[PET-MAD-S 1.6 (machine-learned potential)] HfPt2Au [I4/mmm], -1% biaxial strain in the (001) plane: volume = 16.6 Å3/atom
[r²SCAN] Ti3NbCN3 [Pmm2], on the lattice of Ti3VCN3: ⟨d_NN⟩ = 2.085 angstrom, average distance from the Nb site to its 6 nearest neighbors = 2.135 angstrom